DFT-r2SCAN predicts that Pd5Pt2Ga3 (space group #12) has an average Bader volume per Pd atom of 15.6 Å3, an average Bader volume per Pt atom of 18.2 Å3 and an average Bader volume per Ga atom of 11.0 Å3. r2SCAN+rVV10 shifted to the HSE06 gap gives Ba2LaGaTe5 (space group Cmc21) a theoretical blueshift of the absorption onset from the bandgap of 0.16 eV, a photon energy at which the direct absorption coefficient reaches 10 μm⁻¹ of 2.76 eV, an absorption coefficient at 589 nm from direct transitions of 4.5 per μm and a limiting efficiency of a 0.5-micrometre-thick solar cell based on the direct absorption spectrum of 26.8 %. DFT-r2SCAN gives VCr3Ir4 (space group #139) a plasma energy ħω_p of 4.25 eV, a root-mean-square Fermi velocity of 3.50 ×10⁵ m/s, a ρλ of 10.5 ×10⁻¹⁶ Ω m², a lowest Drude plasma frequency of 3.55 eV, a highest plasma frequency ω_p in any direction of 4.55 eV and a product of bulk resistivity and mean free path (ρ_0λ) along the optimal axis of 8.89 ×10⁻¹⁶ Ω m². DFT-r2SCAN gives BaNi2Si2 (space group Cmcm) a partial DOS of Ba 5d states at E_F per eV and Ba atom of 0.23, a partial DOS of Ni 3d states at E_F per eV and Ni atom of 0.35 and a partial DOS of Si 3p states at E_F per eV and Si atom of 0.24. DFT-r2SCAN predicts that Cs5RbF6 (space group #12) has a volume of 26.3 Å^3/atom. DFT-r2SCAN gives TiTaAlC (space group #186) a volume of 14.0 Å^3/atom. DFT-HSE06 gives RbNa2AcCl6 (space group #146) a theoretical minimum direct energy gap of 6.53 eV, a theoretical energy gap including spin-orbit interaction of 6.47 eV and a theoretical lowest direct bandgap including spin-orbit interaction of 6.47 eV. DFT-r2SCAN gives Mg6Rh5Zn (space group #71) an electronic density of states at the Fermi level N(E_F) of 0.34 per eV per atom.